TiN(111) bearing a full monolayer of O on the next N sites, one third of them capped with H, vs. amorphous SiO₂ at 4.1 OH/nm², initial uptake of pentakis(dimethylamido)tantalum with no inhibitor, precursor at 10 Pa by transition-state theory on optB88-vdW//r2SCAN+rVV10 (no better than guessing on published processes) (remark: r2SCAN+rVV10 missed its lab check on sticking probabilities; first steps on ideal surfaces, not a film's selectivity; one patch of a glass that a learned potential made; the slab has a lower form; this approach missed its lab check on selectivity; uptake on oxidised TiN is rough) => log₁₀(r(oxidised TiN)/r(SiO₂)), T = 150 °C -12.5, log₁₀(r(oxidised TiN)/r(SiO₂)), T = 250 °C -12.0, log₁₀(r(oxidised TiN)/r(SiO₂)), T = 350 °C -11.6